Computed values

| Compound | Space group | Case | Theory | Remark | Result |
|---|---|---|---|---|---|
| orthorhombic nickel silicide Ni$_{2}$Si(102) surface | Pnma | outer planes as cut: Ni/Ni/Si/Si at depths of 0.0/0.5/0.7/0.8 Å, axes: 5.0 × 3.7 × 7.0 Å | rev-vdW-DF2 | not checked against measurements | surface energy σ (at mid-range chemical potentials) 2.07 J/m2; surface energy σ (Si-poor limit) 2.22 J/m2; surface energy σ (Si-rich limit) 1.92 J/m2 |
| surface-bound SiF$_{3}$I on silicon-terminated tetragonal WSi$_{2}$(112) | - | - | detailed balance with unit sticking on rev-vdW-DF2 | this method missed its lab check on binding energies | log10 of the thermal desorption rate constant k$_{des}$ in s⁻¹ at 200 °C 12.8; log10 of the thermal desorption rate constant k$_{des}$ in s⁻¹ at 300 °C 13.3; log10 of the thermal desorption rate constant k$_{des}$ in s⁻¹ at 400 °C 13.6 |
| wurtzite CdSe | P6$_{3}$mc | Cd-site Ag | HSE06 hybrid DFT | spin-orbit coupling matters here, and is left out; less sure for a partly filled d or f shell | acceptor ionization energy (0/−1) 0.39 eV; trap depth E$_{c}$ − E$_{t}$ (0/−1) 1.20 eV |
| pseudomorphic V overlayer on Ti(0001) | - | - | DFT (PBEsol) | the same calculation in r2SCAN+rVV10 missed its lab check on wetting; the program warned about an electronic state; the slab's magnetism may be an artefact; a layer relaxed to another structure in this method | binding energy per atom of the first monolayer relative to free atoms (positive = bound) 5.38 eV |
| interstitial molecular O$_{2}$ in amorphous indium zinc oxide (In:Zn = 5:1) | - | at a site beside a void where it rests at charge 0 as a triplet O2 molecule, with O bonded to no metal, and O bonded to no metal, Fermi level at the conduction band minimum, against O2 gas | HISS | a learned potential made the glass; not checked against measurements, and a related check on crystals missed; without dispersion; one site in one model | defect formation energy E^f[X^q] for q = 0 0.60 eV; defect formation energy E^f[X^q] for q = -1 0.04 eV |
| Si | - | substitutional Pd dopant, charge -1, spin 1/2, about C1 symmetry, nucleus: Si with 4 Si at 2.34 to 2.36 Å, 3.85 Å from the atom with the most spin | PBEsol on HSE06 geometries | not the lowest state that a search found; the ground state is unsure | Voronoi spin population of the atom 0.031 electrons |
| β-Si$_{3}$N$_{4}$(0001) substrate with reactive-site densities of 6.0 NH$_{2}$/nm² and 6.0 NH/nm² | - | reaction N-Hf(C5H5)(NMe2)2* + N2H4 → N-Hf(C5H5)(NMe2)(NHNH2)* + HNMe2 (co-reactant's ligand exchange; following N-H* + HfCp(NMe2)3 → N-Hf(C5H5)(NMe2)2* + HNMe2; the grafted Hf is bonded to one NH of the surface), 1.50 nm² cell | r2SCAN+rVV10 | - | zero-point correction to E$_{a}$ from the adsorbed state -0.14 eV; difference in zero-point energy between the transition state and the separated reactants -0.08 eV; zero-point vibrational contribution to ΔE$_{ads}$ in the pre-reaction state 0.06 eV; ZPE(separated products) − ZPE(separated reactants) -0.01 eV |
| gaseous Ru(N2) | - | name: (dinitrogen)ruthenium | ωB97M-V//ωB97X-D3(BJ) | spin-contaminated | Ru 5s character of the excess-electron orbital in the relaxed anion 82 %; Ru 4d character of the excess-electron orbital in the relaxed anion 9 %; fraction of the relaxed anion's excess-electron orbital outside the occupied free-atom shells 7 %; r.m.s. radius of the attached electron's orbital in the geometry-optimised anion 2.5 Å |
| In(EtCp) adsorbed on α-cristobalite SiO2(101) with 4.9 single silanols per nm² | - | coverage 0.61 per nm², intact | ωB97M-V//r2SCAN+rVV10 | the same calculation in r2SCAN+rVV10 missed its lab check | adsorption energy E$_{ads}$ (negative = exothermic) -0.80 eV |
| gas-phase ion-pair formation e⁻ + ZrCp → Zr⁺ + Cp⁻ + e⁻ | - | - | ωB97M-V//ωB97X-D3(BJ) | not checked against measurements; a ground state's spin is unsure; an atom's spin-orbit lowering may be too small | thermochemical threshold E$_{th}$(0 K) 8.76 eV |
| molybdenite (MoS$_{2}$) | P6$_{3}$/mmc | Al at an interstitial site | DD-RSH-CAM | a lower state may be missing; this method missed its lab check on levels | zero-phonon energy for electron capture at a centre of charge +2 1.07 eV; lattice relaxation energy for electron capture by the +2 charge state 0.03 eV; vertical emission energy for radiative electron capture by the +2 state 1.05 eV; spectral width of the emission at room temperature (e⁻ capture, initial q = +2) 0.09 eV |
| Ge(100)-(2×1), with one H on each dimer atom | - | etch step (*Ge)2(*GeH)GeH + H2O(g) → (*Ge)2(*GeH)Ge(OH) + H2(g) (H2O replacing H), 1.28 nm² cell | r2SCAN+rVV10 | its k-points omit Γ, so the gap may be too wide | E$_{LUMO}$ of the reacted slab (E$_{vac}$ = 0, any gas product removed) -3.56 eV |
| substitutional P at a top-layer Al site of the Al/Sc-terminated Al$_{3}$Sc(111) surface | - | - | BEEF-vdW on rescaled rev-vdW-DF2 geometries | the same calculation in rev-vdW-DF2 missed its lab check on pure metals | substitution energy of P for Al (P referenced to gas-phase PH$_{3}$ minus 3/2 H$_{2}$, Al to solid Al) -0.87 eV; energy of the impurity at this site relative to the same kind of site 4.9 Å deep (negative means more stable here) -0.77 eV |
| dissociation of TiH$_{2}$F into TiHF and H in the gas phase | - | - | PBE0-D3(BJ)//ωB97X-D3(BJ) | not checked against measurements | bond dissociation energy (BDE) at 0 K 2.55 eV |
| Al(iPr-amd) adsorbed on Co(0001) | - | iPr-amd: N,N'-diisopropylacetamidinate | RPBE//rev-vdW-DF2 | the same calculation in rev-vdW-DF2 missed its lab check | formation energy w.r.t. Al(s) + CH$_{4}$(g) + NH$_{3}$(g) + H$_{2}$(g) 6.83 eV |
| the Σ25 (534)[11-2] symmetric tilt grain boundary in bcc W | - | - | RPBE | the same calculation in r2SCAN missed its lab check | GB energy 2.274 J/m2 |
| gaseous Co(MeCp)H | - | name: hydrido(methylcyclopentadienyl)cobalt | ωB97X-D3(BJ) | - | smallest cobalt–carbon internuclear separation (central atom to ligand) 2.184 Å; longest Co–C distance from the central atom to a ligand 2.300 Å; Co(center)–H(ligand) distance 1.576 Å; H-Co-MeCp angle 147 degrees |
| α-Al$_{2}$O$_{3}$ | R-3c | diffusion of the N$_{\mathrm{O}}$-Vac$_{\mathrm{O}}$ complex, path: the lowest for long-range travel, charge +1 | HSE06 hybrid DFT | a rival form or path lies close; not checked against measurements | minimum eigenvalue of ΔP$_{ij}$ = P$_{ij}$(saddle) − ⟨P$_{ij}$(ground state)⟩, averaged over orientations, P being the elastic dipole tensor (positive for expansion) 1.1 eV; intermediate principal value of the saddle-point elastic dipole tensor relative to the orientation-averaged ground state (positive = expansive) 11.3 eV; largest principal value of the saddle-point elastic dipole tensor relative to the orientationally averaged ground-state dipole tensor (positive for lattice expansion) 17.4 eV |
| gaseous ReF6 | - | name: rhenium hexafluoride | ωB97M-V//ωB97X-D3(BJ) | not checked against measurements | VIE 11.55 eV; adiabatic ionisation energy 11.23 eV; electron affinity (vertical) 4.09 eV; adiabatic electron affinity 4.49 eV; vertical detachment energy (VDE) of the anion 5.04 eV |
| gas-phase dissociation InCl2(OEt) → InCl2 + OEt | - | - | ωB97M-V//ωB97X-D3(BJ) | not checked against measurements; a structure keeps a stray imaginary mode | bond dissociation energy (BDE) at 0 K 2.86 eV |
| Si$_{0.5}$Ge$_{0.5}$(100)-(2×1) with H-capped dimers (one H per dimer atom) and adsorbed N$_{2}$H$_{4}$ | - | coverage 0.82 per nm², intact | r2SCAN+rVV10 | one random arrangement of the alloy | energy cost of deforming the surface to its adsorbed geometry 0.01 eV; ΔE$_{def}$ of the adsorbate 0.00 eV; adsorbate-slab interaction energy, excluding deformation energies -0.35 eV; nonlocal correlation contribution to the adsorption energy (dispersion) -0.17 eV; change in zero-point vibrational energy on adsorption 0.03 eV; harmonic wavenumber of the highest-frequency adsorbate mode 3529 cm⁻¹ |
| Cu6 cluster adsorbed on the bare TiN(111) surface with Ti termination | - | lowest form found, unreacted with the surface | RPBE | the same calculation in r2SCAN+rVV10 missed its lab check; a larger cell may hold a lower, longer shape; the slab's magnetism may be an artefact | energy gain per atom on clustering of isolated adatoms (positive if clustering is favourable) 0.17 eV; energy per atom above the bulk-metal reference -0.23 eV; E$_{bind}$ per atom, free-atom reference (positive = stable) 3.27 eV; dissociation energy into adsorbed 4-atom and 2-atom clusters 0.32 eV; dissociation energy into adsorbed 3-atom and 3-atom clusters 0.27 eV |
| reaction star-C4* → CCC* + C* on Si-terminated C54-TiSi2(111) | - | star-C4: three bare carbon atoms around a fourth | r2SCAN+rVV10//rev-vdW-DF2 | not checked against measurements; the surface itself rearranges | ΔE$_{rxn}$ (species adsorbed separately) 0.10 eV |
| the gas-phase dissociative ionization e⁻ + NbFCl4 → NbFCl3 + Cl⁺ + 2 e⁻ | - | - | PBE0-D3(BJ)//ωB97X-D3(BJ) | not checked against measurements | thermochemical threshold E$_{th}$(0 K) 16.02 eV |
| In$_{2}$O$_{3}$ (amorphous) | - | In atom (bonded to 6 O; to 5 O without the defect; 3.10 Å from the defect) at an O vacancy (charge 0; the missing O was bonded to 4 In; nearest metals In at 1.8 Å, In at 2.2 Å, In at 2.9 Å, In at 3.0 Å and In at 3.1 Å) | r2SCAN meta-GGA | such values missed their lab check, which had only other elements; a learned potential made the glass; it may ionize in a larger cell; includes a lasting rearrangement of the glass | C_Q (e²qQ/h) of ¹¹⁵In 194 MHz; η$_{Q}$ 0.78 |
| m-Hf$_{0.5}$Zr$_{0.5}$O$_{2}$ (space group P21/c) with uncompensated oxygen vacancies at 3.12% of oxygen sites | - | clamped to the polar phase's (001) plane at +2% biaxial strain, in its own lowest orientation, one quasi-random Hf16Zr16O62 cell | DFT (PBEsol) | not checked against measurements | shortest axis of the pseudocubic unit cell 5.122 Å; intermediate pseudocubic lattice constant 5.136 Å; max(a$_{pc}$, b$_{pc}$, c$_{pc}$) 5.343 Å |
| clean GaN(10-10) with adsorbed MoO$_{2}$Cl$_{2}$ | - | coverage 1.01 per nm², intact | HSE06-D3//r2SCAN+rVV10 | not checked against measurements; partly dissociated, with a bond stretched by over 18%; at best metastable, as a reacted form is lower in r2SCAN+rVV10 | adsorption energy E$_{ads}$ (negative = exothermic) -3.33 eV |
| adlayer of tmeda on Al/Ni-terminated NiAl(110) | - | 1.64 nm² cell, tmeda: tetramethylethylenediamine | RPBE//rev-vdW-DF2 | not checked against measurements | average E$_{ads}$ at 0.6 adsorbates/nm², negative for exothermic adsorption 0.00 eV; average E$_{ads}$ at 1.2 adsorbates/nm², negative for exothermic adsorption 0.24 eV; average E$_{ads}$ at 1.8 adsorbates/nm², negative for exothermic adsorption 0.38 eV; average E$_{ads}$ at 2.4 adsorbates/nm², negative for exothermic adsorption 0.42 eV |
| low-density amorphous InGaZnO$_{4}$ (4.75 g/cm³) | - | Ga atom (bonded to 4 O; 3.86 Å from the defect) at interstitial H (charge +1; as a hydroxyl; nearest metals In at 2.8 Å, In at 2.8 Å, Ga at 2.8 Å, In at 2.9 Å and Ga at 2.9 Å) | r2SCAN meta-GGA | such values missed their lab check; a learned potential made the glass; the sign means little, as η is near 1 | ⁷¹Ga C_Q 16.7 MHz; η$_{Q}$ 0.90 |
| gaseous FeCl(CO)4⁻ | - | anion of: tetracarbonylchloroiron | ωB97M-V//ωB97X-D3(BJ) | - | 2S+1 (ground state) 1 |
| a free-standing (100) film of 6 cation layers cut from monoclinic (P21/c) ZrO2 | - | with 2 H2O taken up on each face per 28 Å² cell | r2SCAN on r2SCAN+rVV10 geometries | not checked against measurements; sensitive to the arrangement of H | absolute value of the vacuum-level discontinuity across the film 0.00 eV |
| amorphous InGaZnO_x (In/Ga/Zn molar ratio 4/2/3) | - | In atom (bonded to 6 O at 2.09 to 2.51 Å), defect-free, quenched sample 1 | r2SCAN with semicore states | such values missed their lab check, which had only other elements; a learned potential made the glass | C_Q (e²qQ/h) of ¹¹⁵In -258 MHz |